Calculated properties

According to DFT-PBEsol, Sr2MnVO6 (strontium manganese vanadium oxide) [No. 123] (at 4 GPa) has a net magnetic moment μ of 0.3 μ_B/atom. At the PBE+U level, Eu4PtGa12 [Im-3m] shows a net magnetic moment μ of 0.0 μ_B/atom. At the PBE+U level, NaCdVF6 (sodium cadmium vanadium fluoride) [No. 163] shows a net magnetic moment μ of 0.2 μ_B/atom. According to DFT-PBEsol, Nb2WCrN4 (niobium tungsten chromium nitride) [No. 25] has a net magnetic moment μ of 0.1 μ_B/atom. According to PBE+D3(BJ), Co2Sr3O5Cl2 [No. 139] (+1.5% uniaxial strain along [110], other dimensions held) (remark: doubtful) has a net magnetic moment μ of 0.3 μ_B/atom. At the PBE+U level, Ca2FeCoO5 (calcium iron cobalt oxide) [No. 9] shows a net magnetic moment μ of 0.0 μ_B/atom. At the DFT-PBEsol level, spinel Cr2LiO4 shows a net magnetic moment μ of 0.7 μ_B/atom. According to hybrid DFT (HSE06), perovskite NiKF3 (+3% biaxial strain in the (001) plane, other dimensions held) has a net magnetic moment μ of 0.0 μ_B/atom.